MoMn (Pm-3m), j: 1.0, double counting: fixed, bands: r2scan, kelvin: 600; r2SCAN+DMFT at 600 K with J = 1 eV and a fixed double counting; percentage of magnetic-ion-derived states at the poorer edge of the DMFT gap Eg, reported as 0 if Eg is zero or set by a wide band 0.00 %
FeCrO₃ (C2/m); r2SCAN+U; ΔEf -2.00 eV/atom
In3WO6 (P-1); r2SCAN+U; ΔEf -1.81 eV/atom
CuGaAl₄O₈ (F4̄3m); r2SCAN; mass density 4.67 g/cm³; crystal binding energy relative to isolated atoms 5.85 eV/atom
Ba₂NiGe₂P₅ (C2/m); r2SCAN; mean atomic volume 23.0 A^3/atom
Ca₂AlVO₆ (Cc); r2SCANh; mean atomic volume 10.3 A^3/atom
ScOsO₄ (P2/c); HSE06; calculated bandgap energy 2.40 eV
Rb2Na2InTi4SbTe8 (Cm); r2SCAN (remark: the magnetic order is undecided); maximum atomic magnetic moment μ_max 1.04 μB; magnetic polarization J 0.09 T; absolute DOS spin polarization at EF 84 %; energy of the lowest non-ferromagnetic order relative to the ferromagnetic state 0.0 meV per magnetic atom
Cr₂Se₂S (P1̄); r2SCAN+rVV10; K0 69 GPa
Sn₂V₃S₆ (R3̄); r2SCAN; mass density 4.36 g/cm³; energy above the convex hull of competing phases 181 meV/atom; crystal binding energy relative to isolated atoms 4.30 eV/atom
Ni₂InSb₃ (P2); r2SCAN+rVV10; ΔEf -0.20 eV/atom
Ga2HfO5 (P21/c); r2SCAN; mass density 7.97 g/cm³; energy above the convex hull of competing phases 39 meV/atom; crystal binding energy relative to isolated atoms 5.97 eV/atom
Ru₂VO₆ (P2₁/c); r2SCAN+U; ΔEf -1.67 eV/atom
TiTcO₄ (I4₁md), transition: Néel; HSE06 fit to orders; mean-field Néel temperature T_N from HSE06 energy mapping 235 K; Weiss temperature θ from exchange constants fitted to HSE06 spin-configuration energies -409 K; magnon bandwidth from HSE06 energy mapping 44 meV; HSE06 magnon velocity vm by the energy-mapping method 10.3 km/s
Tb₂Tc₂O₇ (Fd3̄m); r2SCAN (remark: 4f moments left out); maximum atomic magnetic moment μ_max 1.70 μB; magnetic polarization J 0.00 T; energy of the lowest non-ferromagnetic order relative to the ferromagnetic state -51 meV per magnetic atom
LiNbFeAl (F4̄3m); r2SCAN; mean atomic volume 13.6 A^3/atom